{"formula": "RbCdSb", "sg": "No. 129", "case": "(001) plane strained biaxially by +2.4%, remaining dimensions unchanged", "xc": "PBE0", "computed electronic band gap [eV]": 0.00}
{"formula": "ZnGeN₂", "sg": "No. 187", "xc": "DFT-LDA", "formation energy per atom [eV atom⁻¹]": 0.41}
{"formula": "NaLiTa2O6", "sg": "R3", "xc": "GGA-PBE", "C13 [GPa]": 62.58, "C33 [GPa]": 220.9, "C44 [GPa]": 64.53, "Poisson's ratio (Voigt–Reuss–Hill average)": 0.225, "polycrystalline longitudinal sound velocity [km/s]": 5.399, "vt (polycrystal) [km/s]": 3.215}
{"formula": "Cd2SbBr", "sg": "P3m1", "xc": "SevenNet-0 (machine-learned potential)", "C44 [GPa]": 5.00, "Poisson's ratio (Voigt–Reuss–Hill average)": 0.405, "polycrystalline longitudinal sound velocity [km/s]": 2.760, "vt (polycrystal) [km/s]": 1.105, "ΘD (elastic) [K]": 112.7}
{"formula": "Co₆GeSi₅", "sg": "No. 25", "case": "uniaxial strain ∥ [001]: -2.25%", "xc": "PBE+D2", "DOS near EF (about ±0.4 eV) [states/eV per atom]": 0.671, "spin polarization near the Fermi level [%]": -8.15, "highest spin moment of any atom [μB]": 0.472}
{"formula": "GeGaSbTe₄", "case": "ultrathin sheet", "xc": "WC", "remark": "doubtful", "workfunction [eV]": 5.00}
{"formula": "cubic K₂SnBr₆", "case": "(001) plane strained biaxially by -0.8%", "xc": "GGA-PBEsol", "computed direct band gap [eV]": 0.973}
{"formula": "zinc-blende AlP", "sg": "F-43m", "xc": "PET-OMAD-S+D3(BJ) (machine-learned potential)", "cell volume per atom [Å^3/atom]": 20.0}
{"formula": "Sc₂BN₃", "sg": "No. 156", "xc": "r2SCAN meta-GGA", "hole effective mass (harmonic mean over directions) [mₑ]": 1.916}
{"formula": "Al₄As₃Sb", "sg": "No. 160", "case": "(101̄0) plane strained biaxially by +1.2%", "xc": "PET-OMAD-S+D3(BJ) (machine-learned potential)", "strain energy Es [meV atom⁻¹]": 2.566, "mean biaxial stress (tension positive) [GPa]": 1.446}
{"formula": "Sn2Si3C5", "sg": "Cm", "xc": "PBE0@PBE", "computed direct band gap [eV]": 3.140}
{"formula": "ZrHfO4", "sg": "R-3m", "xc": "GGA-PBE", "formation energy per atom [eV atom⁻¹]": -3.45}
{"formula": "PbGeZr₂O₆", "sg": "No. 123", "xc": "GGA-PBEsol", "remark": "doubtful", "hole effective mass (harmonic mean over directions) [mₑ]": 1.722}
{"formula": "MgCdHF3", "sg": "Cmcm", "case": "at 12 GPa", "xc": "GGA-PBEsol", "longest H–neighbour distance in the first coordination sphere [Å]": 1.706, "volumetric strain [%]": -11.99}
{"formula": "Cu2GaAlO4", "sg": "P-3m1", "xc": "MACE-MPA-0 (machine-learned potential)", "remark": "without LO-TO splitting", "highest-frequency Γ mode without LO–TO splitting [cm-1]": 724}
{"formula": "Al₂SeS", "case": "ultrathin sheet", "xc": "HSE06@PBE", "computed direct band gap [eV]": 3.471}